- fcc Ni(001) surface, 6.9 Å film: DFT (PBEsol) total magnetic moment per atom 0.66 Bohr magnetons per atom
- MnS, (001) film, about 12 Å thick, with Cd for the outermost Mn: RPBE total magnetic moment per atom 1.27 Bohr magnetons per atom